Simulation summary

At the EAM (force field) level, Ni10PtFe (C2/m, no. 12) (-1.6% uniaxial deformation along [010]) shows an atomic volume of 11.0 Å³/atom.